DFT-r2SCAN run on (100) TiHf2N surface (Immm), 11.3 Å film finished: DOS within ~0.2 eV of E_F = 0.836 states/eV per atom